Computed values

At the r2SCAN+rVV10 level, a NiSi(011) (Pnma)/ZrSe₂(0001) (P3̄m1) stack (remark: this method failed a lab check: work of separation) shows a work of separation of 0.72 J m⁻².
At the r2SCAN level, a VB contact to CdZnTe₂(001) shows an interface energy per unit area of 2.36 J m⁻².
According to r2SCAN+rVV10, Ge(100) (Fd3̄m) grown on Si(100) (Fd3̄m), lattice match 2 (remark: this method missed its lab check) has a conduction band offset (film relative to the substrate) of 0.28 eV. As measured, the interface of Si with Ge has a conduction band offset of 0.15 eV (in size, n-N isotype heterojunction, C-V intercept).
At the r2SCAN with HSE06 band edges level, a FeAs contact to 6H-SiC(0001) (remark: this method failed its lab check) shows an electron Schottky barrier of 1.27 eV and a hole Schottky barrier of 1.64 eV.
According to r2SCAN+rVV10 with HSE06 band edges, AlInAs₂(100) (P4̄m2) [zincblende (110)] grown on Si₂CN₄(100) (Aea2) has a valence band offset (film relative to the substrate) of 1.31 eV and a conduction band offset (film relative to the substrate) of -3.06 eV.
According to r2SCAN, a TiCu₂Al contact to InGaAs₂(001) has an interface energy per unit area of 0.76 J m⁻².
According to r2SCAN+rVV10, a Hf(101̄1) (P6₃/mmc)/Tl(0001) (P6₃/mmc) stack has a work of separation of 2.20 J m⁻², a minimum interfacial distance of 3.00 Å and a contact potential across the interface of 0.26 eV.
At the r2SCAN level, ScAs on BeTe(001) shows an interface energy per unit area of 0.51 J m⁻².
At the r2SCAN+rVV10 level, P6/mmm YCu5(10-10) on Amm2 SrNb6O16(010) shows a minimum interfacial distance of 2.07 Å and an interface dipole of -1.80 eV.
According to HSE06 with spin–orbit coupling, AlAs0.6875Sb0.3125/AlAs0.4375Sb0.5625 on InP(001) has a conduction band offset (second layer relative to the first layer) of 0.126 eV, a valence band offset (first layer relative to the second layer) of -0.169 eV, a theoretical band gap of the first layer of 1.523 eV and a theoretical band gap of the second layer of 1.480 eV.
At the HSE06 with r2SCAN's spin-orbit shift level, a vertical WSe₂/HfNCl heterostructure of monolayers shows a theoretical band gap of the bottom layer of 3.373 eV and a theoretical band gap of the top layer of 1.720 eV.
According to r2SCAN+rVV10, an InTe(100) (Fm3̄m)/HfZrO₄(001) (P2₁) [ferroelectric hafnia (100)] stack (remark: this method failed a lab check: work of separation) has a work of separation of 0.49 J m⁻².
At the r2SCAN+rVV10 with HSE06 band edges level, Fd-3m Ge(110) on P-4m2 AlInAs2(112) [zincblende (110)], fit 2 (remark: not checked against measurements) shows a valence band offset (film relative to the substrate) of 0.73 eV and a conduction band offset (film relative to the substrate) of 0.00 eV.
At the HSE06 with spin–orbit coupling level, the MgTe₀.₁₈₇₅Se₀.₈₁₂₅/In₀.₉₃₇₅Al₀.₀₆₂₅As₀.₉₃₇₅P₀.₀₆₂₅ interface on a (110) ZnSe₀.₃₁₂₅Te₀.₆₈₇₅ substrate shows a valence band offset (first layer relative to the second layer) of -1.327 eV, a theoretical band gap of the first layer of 2.998 eV and a theoretical band gap of the second layer of 0.548 eV.
According to r2SCAN with hybrid band edges, the a-Hf₀.₇Ga₀.₃O₁.₈₅/GaN insulator-semiconductor interface (remark: a learned potential made the glass) has a valence band offset (barrier for holes) of 1.096 eV.
At the r2SCAN level, interfacial nitrogen impurity on silicon lattice sites, NiSi(100) on Si(111) (1.3×10¹⁴ per cm²) (remark: another sort of site lies lower; an idealized interface; this method failed its lab check) shows an n-type Schottky barrier height of 0.29 eV and a p-type SBH of 0.48 eV.